| Formula | Space group | System | Functional | Result |
|---|---|---|---|---|
| RbFeGaF6 | P312 | [0001], [1-100] shear strain component = +3.6% | PBEsol+SOC | magnetization M 0.44 μB/atom |
| LaIrGe2 | Cmcm | - | DFT-PBEsol | elastic-constant Debye temperature T_D 262.0 K |
| TaNiGa2 | P4/mmm | - | DFT-PBEsol | volume 14.2 Å^3/atom |
| MgCdTe2 | P-4m2 | - | SevenNet-0 (machine-learned potential) | compression modulus 37 GPa |
| CoNi4Cu3 | Cmmm | - | DFT (LDA) | density of states N(E) averaged over approximately E_F ± 0.2 eV 1.102 states/eV per atom; DOS spin polarization near E_F -62.71 %; highest spin moment of any atom 1.643 μB |
| NaRuS2 | P-3m1 | - | DFT-r2SCAN | compression modulus 75 GPa |
| BaCaSr2Zn2Bi4 | Cm | (001) plane strained biaxially by +3%, remaining dimensions unchanged | DFT-PBEsol | strain-induced change in total energy 14.47 meV per atom; average in-plane stress (σ_xx + σ_yy)/2 (tensile > 0) 2.288 GPa |
| In6MoO12 | R-3 | - | PET-OMat-S (machine-learned potential) | lowest zone-centre optic mode frequency (negative when imaginary) 77.62 cm⁻¹ |